Computed values

crystal & symmetry & functional & theoretical bandgap energy [eV] \\
\hline
InNF & C2/m & TASK & 3.20 \\